Simulation summary

* Ti$_{4}$Ni$_{15}$O$_{24}$ (space group P$\bar{3}$m1, trigonal): r²SCAN+U hole mass (in the ab plane) 2.2 m_e, hole mass (along c) 45 m_e
* AlLi$_{5}$S$_{4}$ (space group P2$_{1}$/m, monoclinic): DFT-r2SCAN hole mass (at 3° from the normal to the bc plane) 0.43 m_e, hole mass (at 3° from c) 2.9 m_e, hole mass (along b) 3.6 m_e
* wattersite CrHg$_{5}$O$_{6}$: r²SCAN+U hole mass (at 21° from [101]) 1.2 m_e, hole mass (at 8° from [10−1]) 2.2 m_e, hole mass (along b) 2.2 m_e
* TiBaSiO$_{5}$ (space group C2/c, monoclinic): DFT-r2SCAN hole mass (at 11° from the normal to the bc plane) 0.90 m_e, hole mass (along b) 5.4 m_e, hole mass (at 11° from c) 6.6 m_e
* CsH$_{3}$Se$_{2}$O$_{6}$ (space group P1, triclinic): DFT-r2SCAN hole mass (at 5° from a) 2.0 m_e, hole mass (at 3° from b) 2.9 m_e, hole mass (normal to the ab plane) 43 m_e
* Cs2ReCl4F2 (space group C2/m): r²SCAN+rVV10 hole mass (along a) 5.1 m_e, hole mass (along b) 14 m_e
* NpIn$_{2}$Br$_{4}$Cl$_{2}$ (space group C2/m, monoclinic): r²SCAN+rVV10 hole mass (at 3° from c) 1.3 m_e, hole mass (along b) 1.9 m_e, hole mass (at 3° from the normal to the bc plane) 5.6 m_e
* NpI$_{4}$O$_{12}$ (space group P4$_{2}$/n, tetragonal): r²SCAN+rVV10 hole mass (along c) 21 m_e
* In$_{2}$PbI$_{2}$Br$_{2}$ (space group C2/m, monoclinic): r²SCAN+rVV10 hole mass (at 11° from the normal to the bc plane) 0.26 m_e, hole mass (along b) 2.6 m_e, hole mass (at 11° from c) 3.0 m_e
* Y2OTe2 (space group Ibam): r²SCAN+rVV10 hole mass (along c) 0.23 m_e, hole mass (along b) 0.46 m_e, hole mass (along a) 0.65 m_e
* Ca$_{2}$NaKCl$_{6}$ (space group R3, rhombohedral): r²SCAN+rVV10 hole mass (in the ab plane) 8.1 m_e, hole mass (along c) 6.7 m_e
* Am$_{2}$GaSbO$_{7}$ (space group Imma, orthorhombic): DFT-r2SCAN hole mass (along b) 1.6 m_e, hole mass (along c) 8.1 m_e, hole mass (along a) 14 m_e
* AuAgSe$_{4}$ (space group P2/c, monoclinic): DFT-r2SCAN hole mass (at 5° from the normal to the bc plane) 0.38 m_e, hole mass (at 5° from c) 0.42 m_e, hole mass (along b) 0.69 m_e
* MoTeSe (space group P$\bar{3}$m1, trigonal): r²SCAN+rVV10 hole mass (in the ab plane) 0.81 m_e
* Ba$_{2}$HOBr (space group Cmme, orthorhombic): r²SCAN+rVV10 hole mass (along c) 1.6 m_e, hole mass (along a) 1.9 m_e
* AlBa$_{2}$SbTe$_{5}$ (space group Cmc2$_{1}$, orthorhombic): r²SCAN+rVV10 hole mass (along a) 0.35 m_e, hole mass (along c) 0.42 m_e, hole mass (along b) 2.1 m_e